{"formula": "NbAlC2", "sg": "P6_3mc, hexagonal", "case": "cell parameters taken from GaNbC2", "xc": "GGA-PBE", "average distance from each atom to its closest neighbor [Å]": 2.032, "average Al-site bond length (4 nearest neighbors) [Å]": 2.093}
{"formula": "CdTaScAs", "sg": "Pmmn, orthorhombic", "case": "cell parameters taken from ScTaZnAs", "xc": "r2SCAN meta-GGA", "average distance from each atom to its closest neighbor [Å]": 2.550, "average Cd-site bond length (6 nearest neighbors) [Å]": 2.783}
{"formula": "Tl6SiGeF14", "sg": "Cmmm, orthorhombic", "case": "(100) plane strained biaxially by +2.4%, remaining dimensions unchanged", "xc": "r2SCAN meta-GGA", "average distance from each atom to its closest neighbor [Å]": 2.162, "shortest Si–neighbor distance in the first coordination shell [Å]": 1.703, "maximum first-shell Si–neighbour separation r_max [Å]": 1.706}
{"formula": "MoNi2", "sg": "P6_3/mmc, hexagonal", "xc": "GGA-PBE", "average distance from each atom to its closest neighbor [Å]": 2.459, "a [Å]": 4.693, "unit-cell edge length c [Å]": 7.721, "average Ni-site bond length (6 nearest neighbors) [Å]": 2.358}